the reaction NH* + O* → OH* + N* on Si-terminated CoSi2(111) precovered with 5.4 SiCl per nm², 1.12 nm² cell by r²SCAN+rVV10//rev-vdW-DF2 (remark: the same calculation in rev-vdW-DF2 missed its lab check on clean surfaces' barriers; a lower minimum lies just before the saddle; only an estimate, as no saddle converged; the top lies below the separated reactants or products) => activation energy relative to the separately adsorbed reactants 0.54 eV
single Al atom adsorbed on a suspended 2H-MoSe2 monolayer by HSE (remark: such sites, shapes and spins missed their lab check) => total magnetic moment (spin only) in charge state +1 0.0 μ_B, shortest Al–Se interatomic distance at charge +1 2.74 angstrom, Al height above the top atomic layer in charge state +1 1.93 angstrom, atomic charge of Al by Bader partitioning, total charge +1 0.90 e, total magnetic moment (spin only) in charge state 0 1 μ_B, shortest Al–Se interatomic distance at charge 0 2.68 angstrom
gas-phase reaction AlH(CH3)Br → Al(CH3)Br + H by r²SCAN-D4//PBE0-D3(BJ) (remark: not checked against measurements) => 298 K enthalpy of reaction 332.3 kJ/mol
otherwise pristine GaAs(001)-(2×4)β2, reaction C2H5* → C2H5(g) (desorption of a radical) at a surface As atom, a neighbouring As bears nothing, the dimer is a top one, 2.55 nm² cell by r²SCAN+rVV10 => length of the As-C bond before it breaks 1.97 Å